Simulation summary

| formula | symmetry | case | method | remark | result |
|---|---|---|---|---|---|
| ordered Hf₀.₅Zr₀.₅O₂ | Pc | N interstitial, net spin moment: 1 μB for charge 0, 0 μB for charge -1 | HISS | other motions may carry the capture; one vibration describes it poorly; such barriers missed their lab check, and real ones can be far lower | E_b (Marcus), electron capture, q = 0 0.23 eV |
| wet-etch step in which HF(aq) and H₃O⁺(aq) together cleave the B-O bond of B(OH)₂-OSi(OH)₃ (model cluster for borosilicate glass) | - | 3 more H2O in the explicit shell, preassociated etchant at 1 mol/L, a further (second) alternative to the lowest route, associative | PBE0-D3(BJ)/SMD//B3LYP-D4 | this method missed its lab check | largest free energy barrier at 25 °C measured from the reactants or any preceding minimum 46.9 kJ mol⁻¹ |
| CdTe | - | C dopant on a Cd site | HSE | - | r_min(C–Te), charge state q = +2 2.26 Å; C off-site displacement, q = +2 0.03 Å; r_min(C–Te), charge state q = +1 2.32 Å; C off-site displacement, q = +1 0.03 Å |
| hydroxylated hexagonal La2O3(0001), with 10.0 OH per nm² | - | surface O atom (bonded to H and 2 La, and to Zr of the adsorbate; level with the adsorbate-free surface's top heavy atom) beside the adsorbed product of the step O-H* + O-Zr(NMe2)3* → (O)2Zr(NMe2)2* + HNMe2 (earlier: Zr(NMe2)4 binds at O-H and loses NMe2 as HNMe2), coverage 0.83 per nm² | r2SCAN on r2SCAN+rVV10 geometries | one of several forms of this termination; the surface is metastable, as it has a lower form; the product may have lower forms; a little less sure, as it converged slowly | Bader charge on core-ionised O, counting the hole's positive charge -0.84 e |
| clean Rh(111) | - | band of the skeletal bend at B bonded to two F and two Rh (mixed with the symmetric B-F stretch of F bonded to B; the higher in wavenumber of 2 such; one mode per cell) at the reacting site before the step F* + BF2* → BF3 (earlier: BF3 dissociates at its bond to F), A_cell = 1.0 nm² | r2SCAN+rVV10 | - | weight of the assigned motion in the band 67 % |
| decomposition of surface-bound CH₃CH₂I to surface-bound C₂H₅ and I on Ru(0001) with 9.8 coadsorbed O atoms per nm² | - | lateral cell area: 1.02 nm² | RPBE//rev-vdW-DF2 | not checked against measurements; the layer rearranges into a higher form than its reference, and a lower one may exist | ΔE of reaction with adsorbates at infinite separation -0.10 eV |
| cubic BAs | F4̄3m | Bi dopant on a B site, ground-state structure at each charge state q | HSE | not checked against measurements | formation enthalpy change ΔH_f of the defect (q = +1, E_F = E_VBM) at -1.5% hydrostatic volumetric strain 394 meV; formation enthalpy change ΔH_f of the defect (q = +1, E_F = E_VBM) at +1.5% hydrostatic volumetric strain -383 meV; change in defect formation energy at -2% biaxial strain in the (001) plane, most favorable orientation, charge state +1, Fermi level at the VBM 898 meV; change in defect formation energy at +2% biaxial strain in the (001) plane, most favorable orientation, charge state +1, Fermi level at the VBM -595 meV; strain-induced shift in formation energy for the lowest-energy defect orientation, uniaxial stress along [110], -1% strain, q = +1, E_F = E_VBM 256 meV; strain-induced shift in formation energy for the lowest-energy defect orientation, uniaxial stress along [110], +1% strain, q = +1, E_F = E_VBM -155 meV |
| amorphous form of In₂O₃ | - | O atom (bonded to 3 In; 3.65 Å from the defect) at interstitial H (charge -1; as a hydroxyl; nearest metals In at 2.3 Å, In at 2.7 Å, In at 2.7 Å, In at 2.8 Å and In at 3.1 Å) | r²SCAN | such values missed their lab check; a learned potential made the glass; it may ionize in a larger cell; metals trap two of the electrons, and in HSE06 such forms are almost never as stable as charge +1; includes a lasting rearrangement of the glass | C_Q (e²qQ/h) of ¹⁷O 4.53 MHz; EFG tensor asymmetry 0.35 |
| reaction Ir(MeCp)(chd)* + O* → Ir(cyclo[CH2CHCHCHCHCH])(MeCp)* + OH* on Ir(100) | - | chd: 1,3-cyclohexadiene | harmonic transition-state theory on optB88-vdW//rev-vdW-DF2 | the same calculation in rev-vdW-DF2 missed its lab check on barriers; an adsorbate's ring lies on the surface, and has nearly left its metal; DFT didn't follow the whole path | common logarithm of the rate constant of the forward reaction in s⁻¹ per site, at 200 °C and unit coverages 6.4; common logarithm of the rate constant of the forward reaction in s⁻¹ per site, at 300 °C and unit coverages 7.4; common logarithm of the rate constant of the forward reaction in s⁻¹ per site, at 400 °C and unit coverages 8.2 |
| gaseous HfF4(NMe3) | - | name: tetrafluoro(trimethylamine)hafnium | G0W0@ωB97X-D3(BJ)//ωB97X-D3(BJ) | not checked against measurements | electron binding energy of occupied level 1, numbered downward from the highest with degenerate levels taken together 11.2 eV; electron binding energy of occupied level 2, numbered downward from the highest with degenerate levels taken together 13.8 eV; electron binding energy of occupied level 3, numbered downward from the highest with degenerate levels taken together 14.1 eV; electron binding energy of occupied level 4, numbered downward from the highest with degenerate levels taken together 14.1 eV; electron binding energy of occupied level 5, numbered downward from the highest with degenerate levels taken together 14.4 eV; electron binding energy of occupied level 6, numbered downward from the highest with degenerate levels taken together 14.7 eV |
| interstitial-type O defect near the boundary of non-crystalline Al₂O₃ on non-crystalline InGaZn₄O₇ | - | 5.1 Å into the amorphous Al2O3 from interface 1, bonded to 3 Al at charge 0, bonded to 3 Al at charge -2, Fermi level at the VBM of amorphous InGaZn4O7, against O2 molecules | r²SCAN | one site in one model; the defect moves or rebonds away from this site; not checked against measurements | ΔH_f (q = 0) 1.16 eV; ΔH_f (q = -1) 1.88 eV |
| GaP | - | Te dopant on a P site neighboring a Si dopant on a Ga site, charge +1, spin 1/2, about C3v symmetry, nucleus: Te with 3 Ga at 2.64 Å and 1 Si at 2.87 Å, part of the defect, 2.87 Å from the atom with the most spin | r2SCAN on HSE06 geometries | this charge is never the stable one | local spin population from Voronoi analysis 0.033 electrons |
| nitrogen vacancy near the Al₂SiO₅/GaN(0001) interface | - | 3.5 Å inside GaN from its N-polar (0001̄) interface with Al₂SiO₅ (interface 2), bonded to 4 Ga | r²SCAN | one site in one model; one charge is only metastable; the same calculation in HSE06 missed its lab check | +1/0 CTL relative to the GaN VBM 2.60 eV; +1/-1 CTL relative to the GaN VBM 2.56 eV; 0/-1 CTL relative to the GaN VBM 2.52 eV |
| tetragonal perovskite PbTiO₃ | - | Se dopant on an O site, Wyckoff position 1b, coordinated by 1 Ti at an average distance of 1.76 Å, chemical potentials referenced to the elemental phases (Δμ_i = 0) | HSE | not checked against measurements | formation energy with the Fermi level at midgap 3.87 eV; stable charge state q at midgap E_F 0.00 e; formation energy (charge +1, Fermi level at VBM) 3.15 eV; formation energy (charge 0, Fermi level at VBM) 3.87 eV |
| amorphous Ga-Zn-O with Ga:Zn = 2:1 | - | O atom (neighbours Ga at 1.86 Å (which has 4 O), Ga at 1.87 Å (4 O), Ga at 1.89 Å (5 O)), defect-free quenched configuration #5, spectral broadening 1 eV, measured ZnO peak used as the energy calibration standard | r2SCAN with half a core hole | not checked against measurements; a learned potential made the glass | X-ray absorption cross-section σ at O K-edge peak 1 of 2 1.25 Mb; X-ray absorption cross-section σ at the 2nd of 2 O K-edge peaks 1.07 Mb |
| Ru2Al3 | I4/mmm | Sn migration by the vacancy mechanism, starting from Sn on Ru's site and a vacancy of Ru, whose lowest pair has Sn moved to Al's site | r²SCAN | not checked against measurements; the host rearranges differently round the pair and the lone vacancy | solute–vacancy binding energy (positive = attractive) 0.57 eV |
| amorphous In-Ga-Zn oxide (In:Ga:Zn = 1:2:1) | - | nearest metal to an H on metal at interstitial H (charge -1) | r2SCAN ΔSCF | not checked against measurements; a learned potential made the glass; some sites include a lasting rearrangement of the glass; most sites probably have a lower form | 1σ spread of the In 3d core-level binding-energy shift over 4 sites where that atom is In 0.32 eV |
| cubic perovskite SrTiO₃ | - | Au dopant on a Sr site | G0W0 from r2SCAN + r2SCAN relaxation energies | spin-orbit coupling matters here, and is left out; less sure for a partly filled d or f shell; the host's gap is unsure; not converged with the cell's size; not checked against measurements | (3+/2+) CTL above the VBM 0.25 eV |
| amorphous In-Zn oxide (In:Zn = 1:5) | - | O atom (bonded to 1 In and 3 Zn; 3.71 Å from the defect) at interstitial H (charge +1; as a hydroxyl; nearest metals Zn at 2.2 Å, Zn at 2.4 Å, Zn at 2.4 Å, Zn at 2.7 Å and In at 2.7 Å) | r²SCAN | not checked against measurements; a learned potential made the glass; includes a lasting rearrangement of the glass; without the cell's charged background, about 0.2 eV higher per unit of positive charge; with the core hole its sign may differ | initial-state ΔBE(O 1s) vs. the O mean in the defect-free film 0.18 eV; initial-state chemical shift of the O 1s XPS binding energy from the same atom's defect-free value 0.14 eV |
| β-Ga₂O₃ | - | Zn dopant on a Ga site neighboring a Si dopant on a Ga site, ground-state structure at each charge state q | r²SCAN | not checked against measurements | (+/0) CTL above the VBM 0.09 eV; ∂(ε(+1/0) − E_VBM)/∂P -5 meV/GPa; pressure dependence of the (+1/0) level depth below E_C, d(E_C − E_T)/dP 50 meV/GPa |
| reaction of F⁻ with SiF₃-CH₂OH in water that breaks the Si-C bond (cluster model of an as-made or post-plasma low-k film) | - | associative attack at 1 molar etchant, with 3 more water molecules included explicitly | r2SCAN-D4/SMD//B3LYP-D4 | this method missed its lab check | largest free energy barrier at 25 °C measured from the reactants or any preceding minimum 109.4 kJ mol⁻¹; log10 k (Eyring, per bond, k in s⁻¹, 25 °C, 1 M etchant) -6.4 |
| rutile TiO₂ | - | Ru dopant on a Ti site, net spin moment: 1 μB for charge +3, 2 μB for charge +2 | HISS | the carrier changes its orbital on the way; depends on the cell's size; the host also self-traps holes; such barriers missed their lab check, and real ones can be far lower | classical h⁺ capture barrier (CCD curve crossing, q_initial = +2) 0.05 eV; E_b (Marcus), hole capture, q = +2 0.06 eV |
| aniline adsorbed on zinc-blende ZnS(110), with one H2S for each top Zn, a third of them split into SH and H | - | coverage 0.82 per nm², intact | HSE06-D3//r2SCAN+rVV10 | not checked against measurements; at best metastable, as a reacted form is lower in r2SCAN+rVV10 | E_slab+ads − E_slab − E_ads,free -0.70 eV |
| α-cristobalite SiO₂(101) at a hydroxyl coverage of 4.9 nm⁻² (one OH per silanol Si) | - | reaction O-Al(iBu)2* → O-AlH(iBu)* + Me2C=CH2 (β-hydride elimination; following O-H* + Al(iBu)3 → O-Al(iBu)2* + isobutane; the grafted Al is bonded to one O and one OH of the surface), lateral cell size 1.63 nm² | r2SCAN+rVV10 | - | pre-reaction HOMO level of the slab relative to E_vac -5.92 eV; slab LUMO energy relative to vacuum before the reaction step -1.65 eV; outward dipole moment of the cell at the transition state relative to the unreacted surface 0.58 e Å |